Calculated properties

optB88-vdW predicts that β-NaS (at 2 GPa) has a directionally averaged hole effective mass (harmonic mean) of 0.919 m₀.
DFT (PBEsol) predicts that Ba₂HgMgO₄ in P4/mmm has an average volume per atom of 18.3 Å^3/atom.
DFT (PBEsol) gives Ge₃N₈Si₃ in C2 (-3% uniaxial strain along [001]) a ΔE vs. the undeformed cell of 5.894 meV/atom and a longitudinal stress in uniaxial tension (+) or compression (−) of -5.910 GPa.
DFT (PBEsol) predicts that Ge₇Si₆Sn in R3 has an average volume per atom of 22.3 Å^3/atom.